DFT results

Crystal; Space group; System; Theory; Defect formation energy [eV]
GaAl7N8; Pm; neutral N-site vacancy (V_{N}) (site 1 of 8), 32-atom cell, from the pure elements; GGA-PBEsol; 6.05